Calculated properties

Within PBEsol ΔSCF on r²SCAN+rVV10 geometries, a surface Hf atom (bonded to 6 O, and to Cl of the adsorbate; 1.1 Å below the adsorbate-free surface's top heavy atom; Hf-O 1.96 to 2.26 Å, Hf-adsorbate Cl 2.83 Å) beside intact adsorbed SiCl4 on hydroxylated monoclinic HfO2 (001) facet with 7.6 μ-OH groups per nm² (surface concentration Γ = 0.95 nm⁻²) (remark: its lab check passed, but had no case like this; its calibration, in a metal, may not carry over; less sure for a transition metal in a compound) is found to have a core-level Hf 4f7/2 binding energy (from the vacuum level of the adsorbate-free surface, calibrated to one measured line) of 21.01 eV.
A Hf atom (bonded to 4 Cl, and to O and F of the surface) of intact adsorbed HfCl4 on fluorinated wurtzite ZnO(10-10) (F coverage 11.9 nm⁻²) (surface concentration Γ = 0.75 nm⁻²) was studied in r²SCAN ΔSCF on r²SCAN+rVV10 geometries (remark: its lab check passed, but had no case like this; the surface is metastable, as it has a lower form; its calibration, in a metal, may not carry over; at best metastable, as a reacted form is lower; a bond of the surface opens; less sure for a transition metal in a compound), where its core-level Hf 4f7/2 binding energy (from the vacuum level of the adsorbate-free surface, calibrated to one measured line) equals 24.06 eV.
A Hf atom (in C16H41HfN4; bonded to 4 N, and to O of the surface) of reacted Hf(NEt2)4 (turned into C16H41HfN4 (with H from the slab, on O)) on hydroxylated monoclinic ZrO2 (-111) facet with 4.5 μ-OH groups per nm² (surface concentration Γ = 0.56 nm⁻²) was studied in PBEsol ΔSCF on r²SCAN+rVV10 geometries (remark: its lab check passed, but had no case like this; its calibration, in a metal, may not carry over; other products may be lower; less sure for a transition metal in a compound), where its core-level Hf 4f7/2 binding energy (from the vacuum level of the adsorbate-free surface, calibrated to one measured line) equals 19.73 eV.
Within r²SCAN ΔSCF on r²SCAN+rVV10 geometries, a Hf atom (in Cl3Hf; bonded to 3 Cl, and to 3 O of the surface) of reacted HfCl4 (split into Cl3Hf (on In and O) and Cl (on In)) on bare bixbyite In2O3(111) (coverage 0.56 per nm²) (remark: its lab check passed, but had no case like this; its calibration, in a metal, may not carry over; other products may be lower; less sure for a transition metal in a compound) is found to have a core-level Hf 4f7/2 binding energy (from the vacuum level of the adsorbate-free surface, calibrated to one measured line) of 22.17 eV.
Within HSE06 ΔSCF on r²SCAN+rVV10 geometries, a Hf atom (in Cl3Hf; bonded to 3 Cl, and to 3 F of the surface) of reacted HfCl4 (split into Cl3Hf (on F and Ga) and Cl (on Ga)) on fluorinated β-Ga2O3(010), with 2.9 terminal F and 8.7 bridging F per nm² (coverage 0.73 per nm²) (remark: its lab check passed, but had no case like this; the surface is metastable, as it has a lower form; its calibration, in a metal, may not carry over; other products may be lower; less sure for a transition metal in a compound) is found to have a core-level Hf 4f7/2 binding energy (from the vacuum level of the adsorbate-free surface, calibrated to one measured line) of 24.30 eV.
Within r²SCAN ΔSCF on r²SCAN+rVV10 geometries, a Hf atom (bonded to 4 Cl, and to 3 O of the surface) of intact adsorbed HfCl4 on hydroxylated α-Al2O3(1-102), with 4.1 terminal OH and 4.1 bridging OH per nm² (coverage 0.82 per nm²) (remark: its lab check passed, but had no case like this; its calibration, in a metal, may not carry over; a bond of the surface opens; less sure for a transition metal in a compound) is found to have a core-level Hf 4f7/2 binding energy (from the vacuum level of the adsorbate-free surface, calibrated to one measured line) of 22.07 eV.
A Hf atom (in C9H24HfN3; bonded to 3 N, and to 2 O of the surface) of the adsorbed product of the step O-H* + Hf(NEtMe)4 → O-Hf(NEtMe)3* + HNEtMe on hydroxylated hexagonal La2O3(0001), with 10.0 OH per nm² (coverage 0.83 per nm²) was studied in PBEsol ΔSCF on r²SCAN+rVV10 geometries (remark: its lab check passed, but had no case like this; one of several forms of this termination; the surface is metastable, as it has a lower form; its calibration, in a metal, may not carry over; the product may have lower forms; a little less sure, as it converged slowly; less sure for a transition metal in a compound), where its core-level Hf 4f7/2 binding energy (from the vacuum level of the adsorbate-free surface, calibrated to one measured line) equals 18.51 eV.
Within PBEsol ΔSCF on r²SCAN+rVV10 geometries, a Hf atom (bonded to 10 C and 2 Cl) of intact adsorbed HfCp2Cl2 on bare TiN(100) (coverage 0.86 per nm²) (remark: its lab check passed, but had no case like this; its calibration, in a metal, may not carry over; a charge-transfer final state, so the main line may lie higher; less sure for a transition metal in a compound) is found to have a core-level Hf 4f7/2 binding energy (from the Fermi level, calibrated to one measured line) of 15.63 eV.
Within PBEsol ΔSCF on r²SCAN+rVV10 geometries, a Hf atom (bonded to 4 N, and to O of the surface) of intact adsorbed Hf(NEtMe)4 on silicon (100) surface (2×1) whose dimers each carry one hydrogen atom and one OH group, with all the groups on the same side of the row (surface concentration Γ = 0.42 nm⁻²) (remark: its lab check passed, but had no case like this; the surface is metastable, as it has a lower form; its calibration, in a metal, may not carry over; at best metastable, as a reacted form is lower; less sure for a transition metal in a compound) is found to have a core-level Hf 4f7/2 binding energy (from the vacuum level of the adsorbate-free surface, calibrated to one measured line) of 19.64 eV.